compound & symmetry & system & theory & remark & result \\
\hline
gaseous TaCl2(OH) & - & name: dichloro(hydroxo)tantalum & B2GP-PLYP-D3(BJ)//ωB97X-D3(BJ) & not checked against measurements & vertical detachment energy of the anion 1.42 eV \\
amorphous In-Ga-Zn oxide (In:Ga:Zn = 1:1:2) & - & H atom (neighbours Ga at 1.63 Å (which has 3 O), Zn at 1.90 Å (3 O); nearest O at 2.79 and 2.88 Å; H at 2.27 Å) at an O vacancy holding two H (charge +1; as two H on metals; the missing O was bonded to 1 Ga and 2 Zn; nearest metals Ga at 1.9 Å, Zn at 2.0 Å, Zn at 2.2 Å, Zn at 3.2 Å and Ga at 3.3 Å) & LAK on r2SCAN geometries & a learned potential made the glass; the structure isn't a minimum in HSE06; this form is never the stable one in HSE06 & s-orbital spin population in the atom's PAW sphere 0.019 electrons \\
*CHCHCHCHCHCC + *O → *CCHCHCHCHCC + *OH on Mo(110) & - & - & rev-vdW-DF2 & not checked against measurements & ΔE$_{rxn}$ (species adsorbed separately) 0.78 eV \\
CdTe & #216 & selenium replacing tellurium at the intrinsic stacking fault on the (111) plane, q = 0 & DFT-r2SCAN & not checked against measurements & E$_{seg}$ at the site nearest the fault plane, negative for binding 0.000 eV; ΔE$_{seg}$ (most favorable site near the fault, negative = segregation favored) -0.001 eV; Δγ per 1% of sites (dilute random solution estimate) -0.1 mJ/m² \\
5-layer stack of GaS in AbbA BccB AbbA BccB AbbA stacking & - & bottom-up stacking notation, uppercase anions & optB86b-vdW & not checked against measurements & VBM energy with the top-side vacuum level set to zero -5.836 eV; E$_{CBM}$ w.r.t. the vacuum above the top surface -4.093 eV \\
N on O's site in amorphous InGaZnO4 of low density (4.75 g/cm³) & - & - & DFT-HSE06 & a learned potential made the glass; not checked against measurements, and a related check on crystals missed; a single hole may be bound too weakly & standard deviation over sites of the effective correlation energy U 0.63 eV \\
Cu & #225 & substitutional Al-Ru pair (both on Cu sites), 108-atom host supercell & DFT-r2SCAN & - & distance between the aluminum and ruthenium atoms in the most energetically favorable arrangement found 2.52 angstrom \\
HCl on the Si-terminated C49-TiSi$_{2}$(021) surface (a < c < b) & - & - & RPBE//rev-vdW-DF2 & the same calculation in rev-vdW-DF2 missed its lab check & adsorption energy E$_{ads}$ (negative = bound) -0.01 eV \\
the reaction Si2* → 2 Si* on Ru(0001) & - & - & harmonic transition-state theory on RPBE//rev-vdW-DF2 & an adsorbate's atoms are at most weakly bonded to each other & log10 of the forward rate constant in s⁻¹ at 200 °C 9.4; log10 of the forward rate constant in s⁻¹ at 300 °C 9.9; log10 of the forward rate constant in s⁻¹ at 400 °C 10.3 \\
gaseous BHBr2 & - & name: dibromoborane & ωB97X-D3(BJ) & - & Hirshfeld charge of the boron atom 0.11 e; Hirshfeld charge of the hydrogen atom -0.04 e; per-atom Br Hirshfeld charge -0.04 e \\
Sn(NMe2)4 adsorbed on α-cristobalite SiO2(101) with 4.9 Si-CH3 per nm² & - & coverage 0.61 per nm², intact & ωB97M-V//r2SCAN+rVV10 & not checked against measurements; at best metastable, as a reacted form is lower in r2SCAN+rVV10 & adsorption energy (negative if bound) -0.69 eV \\
monoclinic (P21/c) ZrO2 with B on 6.25% of the cation sites and compensating vacancies on 1.56% of the O sites & - & stress-free, one quasi-random Zr30B2O63 cell & DFT-r2SCAN & - & mean static dielectric constant at fixed strain 19.0; minimum principal value of the static relative permittivity tensor at fixed strain 16.6; intermediate principal clamped static permittivity ε^S 19.6; highest principal static relative permittivity at constant strain 20.8 \\
bare Co(0001) slab & - & surface Co atom (bonded to 9 Co, and to O of the adsorbate; 0.1 Å above the adsorbate-free surface's top heavy atom; one of 6 alike) beside reacted O2 (split into 2 × O (on Co)), coverage 1.19 × 10¹⁴ cm⁻² & RPBE ΔSCF on r2SCAN+rVV10 geometries & other products may be lower; about the mean of a spin-split line & Co 2p3/2 binding energy shift relative to the substrate peak 0.03 eV \\
wurtzite AlN with 33.3% Sc on the cation sublattice & - & film orientation (0001), +3% biaxial strain, single quasi-random Al$_{32}$Sc$_{16}$N$_{48}$ supercell, mono-domain & DFT (LDA) & not checked against measurements; functionals disagree widely & out-of-plane d$_{33}$,f of a substrate-clamped film 42.50 pm/V \\
S + Br system (two neutral atoms in free space) & - & lowest state found, φ defined by V(r) = (Z_1Z_2e²/4πε_0r)φ(r) & scalar-relativistic r2SCAN & not checked against measurements & interatomic screening function at 1.1 Å separation 0.00940; interatomic screening function at 1.2 Å separation 0.00650; interatomic screening function at 1.3 Å separation 0.00430; interatomic screening function at 1.4 Å separation 0.00269; interatomic screening function at 1.5 Å separation 0.00152; interatomic screening function at 1.6 Å separation 0.000703 \\
m-ZrO$_{2}$ (011) slab in vacuum (P21/c, 6 cation layers) & - & bare surfaces & r2SCAN+rVV10 & not checked against measurements & vertical distance from cation layer 1 to cation layer 2, counted from the surface and averaged over the upper and lower faces 1.273 angstrom; vertical distance from cation layer 2 to cation layer 3, counted from the surface and averaged over the upper and lower faces 2.295 angstrom; vertical distance from cation layer 3 to cation layer 4, counted from the surface and averaged over the upper and lower faces 1.460 angstrom \\
the reaction CH2CHC* → CH2* + CHC* on Co/Si-terminated CoSi(100) precovered with 15.4 Si per nm² & - & 1.17 nm² cell & rev-vdW-DF2 & this method missed its lab check on clean surfaces' barriers; the surface itself rearranges; the barrier may be too high, as the path starts above the reactants' lowest state & transition-state energy relative to the separately adsorbed products 2.77 eV \\
gaseous AsHPh⁺ & - & cation of: hydrido(phenyl)arsenic & ωB97M-V//ωB97X-D3(BJ) & - & spin multiplicity of the ground state 1 \\
gas-phase dissociative electron attachment e⁻ + Hacnac → CH3NHC(CH3)CHCO⁻ + CH3 & - & parent molecule: 4-methylamino-3-penten-2-one & PBE0-D3(BJ)//ωB97X-D3(BJ) & not checked against measurements; a ground state's spin is unsure & E$_{th}$ (thermochemical, 0 K) 3.75 eV \\
Zr + Bi system (two neutral atoms in free space) & - & lowest-energy electronic state found & scalar-relativistic r2SCAN & - & HOMO level at 2.4 Å separation -4.40 eV \\
short-circuited Pt/PbTiO$_{3}$/Pt heterostructure (tetragonal P4mm film, all layers (001)-oriented) & - & 17 cation planes thick, ending in TiO2, fcc Pt strained to fit the film, abrupt single-domain model, planes counted from the interface that the polarization points away from & r2SCAN+rVV10 & not checked against measurements & out-of-plane polar off-centering of cations relative to anions in cation plane 1 0.27 angstrom; out-of-plane polar off-centering of cations relative to anions in cation plane 2 0.41 angstrom; out-of-plane polar off-centering of cations relative to anions in cation plane 3 0.32 angstrom; out-of-plane polar off-centering of cations relative to anions in cation plane 4 0.43 angstrom; out-of-plane polar off-centering of cations relative to anions in cation plane 5 0.32 angstrom; out-of-plane polar off-centering of cations relative to anions in cation plane 6 0.43 angstrom \\
Al$_{3}$Li & #221 & Al substituting for Li and paired with an Li self-interstitial, energetically most favorable configuration among those sampled & RPBE + dilute-defect thermodynamics & not checked against measurements & effective formation energy at 300 °C in the stoichiometric crystal 2.19 eV; effective formation energy at 300 °C with 0.2 at.% excess Al 2.18 eV; effective formation energy at 300 °C with 0.2 at.% excess Li 2.21 eV \\
P substituting for Si at the coincidence interface of C54 TiSi2(001) with Si-terminated 3C-SiC(111) & - & substituting on the most compressed Si site, one solute atom per 0.59 nm², matched at 3:7 surface cells, rotated by 10.7°, SiC strained by 1.6% and 1%, with a the shortest axis and c the longest & DFT-r2SCAN & not checked against measurements; an idealized interface, with no sites tried inside the SiC & solute binding energy relative to a substitutional site in bulk TiSi$_{2}$, negative if bound 0.06 eV \\
the gas-phase dissociative ionization e⁻ + GaBrI → GaBr⁺ + I + 2 e⁻ & - & - & PBE0-D3(BJ)//ωB97X-D3(BJ) & not checked against measurements & E$_{th}$ (thermochemical, 0 K) 10.61 eV \\